DFT results

Formula, System, Functional, Remark, Lanthanum-139 principal hyperfine constant closest to zero [MHz], Intermediate-magnitude principal value of the HFC tensor A(¹³⁹La) [MHz], Principal ¹³⁹La hyperfine coupling of largest magnitude [MHz]
A-La2O3, "N at the O position paired with N at the O position, charge +2, spin 1, on the O site with 6 La at a mean 2.73 Å and the O site with 4 La at a mean 2.39 Å, about Cs symmetry, nucleus: La with 5 O at 2.28 to 2.66 Å and 2 N at 2.47 to 3.04 Å, 3.04 Å from the atom with the most spin, mean of 2 alike", DFT-HSE06, the isotropic part lacks core polarization, 25.1, 28.0, 50.1